Task: estimate the LAK on r2SCAN geometries result for an In atom (bonded to 6 O; 3.01 Å from the defect) at interstitial H (charge -1; as H on metal; nearest metals In at 1.8 Å, In at 2.0 Å, In at 2.8 Å, In at 3.0 Å and In at 3.4 Å) in non-crystalline In–Ga–Zn oxide with [In]:[Ga]:[Zn] = 3:1:2 (remark: such values missed their lab check, which had only other elements; a learned potential made the glass; usually not the lowest form at this charge; includes a lasting rearrangement of the glass).
Answer: ¹¹⁵In C_Q 170 MHz

Q: What does LAK on r2SCAN geometries give for an In atom (bonded to 6 O at 2.04 to 2.30 Å) in amorphous In-Ga-Zn oxide (In:Ga:Zn = 5:1:3) (defect-free, quenched sample 2) (remark: such values missed their lab check, which had only other elements; a learned potential made the glass)?
A: The ¹¹⁵In C_Q is -209 MHz.

Task: estimate the r²SCAN result for an In atom (bonded to 5 O; 3.59 Å from the defect) at interstitial H (charge -1; as H on metal; nearest metals Zn at 1.7 Å, Zn at 1.7 Å, Zn at 2.6 Å, Zn at 2.8 Å and Zn at 3.3 Å) in amorphous-phase InGaZnO4 (remark: such values missed their lab check, which had only other elements; a learned potential made the glass; usually not the lowest form at this charge; includes a lasting rearrangement of the glass).
Answer: ¹¹⁵In C_Q 186 MHz and electric-field-gradient (EFG) asymmetry η 0.78

Q: What does LAK on r2SCAN geometries give for an In atom (bonded to 5 O and 1 H; to 5 O without the defect; 1.92 Å from the defect) at interstitial H (charge -1; as H on metal; nearest metals In at 1.9 Å, In at 1.9 Å, In at 3.0 Å, In at 3.1 Å and In at 3.4 Å) in amorphous In-Zn oxide (In:Zn = 2:1) (remark: such values missed their lab check, which had only other elements; a learned potential made the glass; the structure isn't a minimum in HSE06; usually not the lowest form at this charge)?
A: The ¹¹⁵In C_Q is 256 MHz.

Task: estimate the r²SCAN result for an In atom (bonded to 5 O; to 6 O without the defect; 3.76 Å from the defect) at an O vacancy (charge +2; the missing O was bonded to 2 In and 1 Ga; nearest metals In at 2.3 Å, Ga at 2.4 Å, In at 2.4 Å, In at 2.7 Å and Ga at 3.5 Å) in non-crystalline In–Ga–Zn oxide with [In]:[Ga]:[Zn] = 2:1:1 (remark: such values missed their lab check, which had only other elements; a learned potential made the glass; includes a lasting rearrangement of the glass).
Answer: ¹¹⁵In C_Q 249 MHz and electric-field-gradient (EFG) asymmetry η 0.32

Q: What does HSE06 on r2SCAN geometries give for an In atom (bonded to 6 O at 2.10 to 2.40 Å) in amorphous indium-gallium oxide (3:1 In:Ga) (quenched structure 4, no defects) (remark: such values missed their lab check, which had only other elements; a learned potential made the glass; the sign means little, as η is near 1)?
A: The ¹¹⁵In C_Q is 228 MHz.

Q: What does HSE06 on r2SCAN geometries give for an In atom (bonded to 5 O; 2.51 Å from the defect) at interstitial H (charge +1; as a hydroxyl; nearest metals In at 2.5 Å, In at 2.6 Å, In at 2.9 Å, In at 3.2 Å and Zn at 3.2 Å) in amorphous indium-zinc oxide (1:1 In:Zn) (remark: such values missed their lab check, which had only other elements; a learned potential made the glass; includes a lasting rearrangement of the glass)?
A: The ¹¹⁵In C_Q is 247 MHz.

Q: What does r²SCAN give for an In atom (bonded to 6 O at 2.10 to 2.28 Å) in non-crystalline In–Ga–Zn oxide with [In]:[Ga]:[Zn] = 3:1:1 (quenched structure 1, no defects) (remark: such values missed their lab check, which had only other elements; a learned potential made the glass)?
A: The ¹¹⁵In C_Q is -223 MHz and the electric-field-gradient (EFG) asymmetry η is 0.49.